Computed values

1. rhombohedral InGaS2 [R3m, no. 160]: PET-OMAD-S+D3(BJ) (machine-learned potential) C44 15.85 GPa